r2SCAN predicts that an O atom (bonded to 2 Ga and 1 Zn; 2.68 Å from the defect) at an O vacancy holding one H (charge -1; as H on metal; the missing O was bonded to 2 Ga and 1 Zn; nearest metals Ga at 1.6 Å, Zn at 1.8 Å, Ga at 3.1 Å, Zn at 3.4 Å and Ga at 3.5 Å) in amorphous Ga-Zn oxide (Ga:Zn = 2:1) (remark: not checked against measurements; a learned potential made the glass; metals trap two of the electrons; without the cell's charged background, about 0.2 eV higher per unit of positive charge; with the core hole its sign may differ) has an initial-state O 1s binding-energy shift (relative to its element's mean in the defect-free film) of -0.38 eV and an initial-state O 1s binding-energy shift (relative to the same atom without the defect) of -0.24 eV.
r2SCAN+rVV10 gives Br-substituted hydroxylated α-Al₂O₃(0001), initially 15.3 bridging OH per nm², with 10.2 per nm² of them replaced by Br (surface area of 1.37 nm² per cell) (remark: a rebuilt layer, which a real surface needn't reach) a highest occupied level of the slab's upper half (relative to vacuum) of -7.28 eV and a lowest unoccupied level of the slab's upper half (relative to vacuum) of -2.54 eV.
a mean-field microkinetic model on optB88-vdW//rev-vdW-DF2 (worse than guessing on published processes) gives the Ru(cymene)(chd)/H₂ thermal ALD process for Ru on Ru(101̄1) (doses: 10 Pa for 2 s then 100 Pa for 10 s, with 5 s purges, chd: 1,3-cyclohexadiene, cymene: p-cymene) (remark: this model missed its lab check; the model has no sink for the precursor's carbon, so any that stays limits growth; no growth of Ru, with solid C favoured; that may be false, as this functional puts deposition too far uphill) a net Ru growth per cycle (200 °C) of 0.00 atoms/nm², a net Ru growth per cycle (300 °C) of 0.0068 atoms/nm² and a net Ru growth per cycle (400 °C) of 0.019 atoms/nm².
ωB97X-D3(BJ) gives SiBr₄ + CH₃CH₂OH → SiBr₃OCH₂CH₃ + HBr (gas-phase protonolysis) a Si-O distance (new bond in the first product) of 1.61 Å, a Si-O Mayer bond order (new bond in the first product) of 1.32, a Hirshfeld charge on the Si in the first product of 0.34 e, a H-Br distance (new bond in the second product) of 1.42 Å and a H-Br Mayer bond order (new bond in the second product) of 0.99.
RPBE gives diffusion of the Si self-interstitial along the coincidence interface of tetragonal WSi2(110) with Si-terminated 3C-SiC(111) (surface cell ratio 4:9, misorientation 0.2°, ε1 = -1.7% and ε2 = -2.5% in SiC) (remark: the same calculation in r2SCAN missed its lab check; an idealized interface) a migration barrier in the easiest direction minus the bulk's, plus the segregation energy of -2.79 eV.
r2SCAN-D4//ωB97X-D3(BJ) gives WCl₆ + CH₃C(O)OH → W(CH₃C(O)O)Cl₅ + HCl (protonolysis, gas phase) (remark: the same calculation in ωB97M-V missed its lab check on transition metals' reaction enthalpies) a reaction enthalpy at 298 K of 2.7 kJ/mol.
RPBE gives germanium diffusion along the Σ5 (210)[001] symmetric tilt grain boundary in fcc rhodium (remark: the same calculation in r2SCAN missed its lab check) an activation energy including any defect formation (along [001]) of 1.55 eV.
HSE06 predicts that an O vacancy adjacent to La replacing Hf in ordered Hf₀.₅Zr₀.₅O₂ (space group Pc, no. 7) (polar orthorhombic phase, Hf and Zr in alternate (001) planes, charge 0, spin 1/2, on the O site with 2 Hf and 1 Zr at a mean 2.11 Å, about C1 symmetry, nucleus: O with 2 Hf at 2.08 to 2.33 Å and 2 Zr at 2.17 to 2.23 Å, 2.23 Å from the atom with the most spin) (remark: the sign means little, as η is near 1) has a quadrupole coupling eQVzz/h of ¹⁷O of -0.93 MHz and a field-gradient asymmetry η of 0.99.
G0W0@ωB97X-D3(BJ)//ωB97X-D3(BJ) predicts that gaseous B(CH2Ph)Cl2 (name: (benzyl)dichloroborane) has a binding energy of occupied level 7 (counted from the highest, with levels of like energy grouped) of 12.9 eV, a binding energy of occupied level 8 (counted from the highest, with levels of like energy grouped) of 13.5 eV, a binding energy of occupied level 9 (counted from the highest, with levels of like energy grouped) of 14.2 eV, a binding energy of occupied level 10 (counted from the highest, with levels of like energy grouped) of 14.7 eV, a binding energy of occupied level 11 (counted from the highest, with levels of like energy grouped) of 14.7 eV and a binding energy of occupied level 12 (counted from the highest, with levels of like energy grouped) of 15.8 eV.
HISS gives an O vacancy with added N near the interface of amorphous HfO2 on amorphous In3GaZn2O8 (6.4 Å into the amorphous In3GaZn2O8 from interface 1) (remark: one site in one model; shallow levels aren't counted; the defect moves or rebonds away from this site; includes a wider rearrangement of the stack; a more oxidized form may be more stable; its depth differs with its charge) a stable charge with the Fermi level at the VBM of amorphous In3GaZn2O8 of 5 e.
LAK on r2SCAN geometries predicts that InP (F-43m) at a substitutional Zr doping level of 6.1×10²⁰ cm⁻³ (In-site dopant fraction x = 3.12%) (periodic neutral doping, host r2SCAN-rVV10 lattice, site symmetry -42m, without spin-orbit coupling) (remark: not checked against measurements; another form is close in energy, and other methods may prefer it; one dopant per cell can't show mixed charge states) has a number of free carriers per dopant in the host's bands of 0.00.
DD-r2SCAN predicts that Y replacing Hf adjacent to F replacing O in polar orthorhombic HfO₂ (space group Pca2₁, no. 29) (ground-state structure at each charge state q) (remark: not checked against measurements) has a transition level above valence band (+1/0) of 0.84 eV, a pressure coefficient of the transition level's height above the valence band (+1/0) of -4 meV/GPa and a pressure coefficient of the transition level's depth below the conduction band (+1/0) of 15 meV/GPa.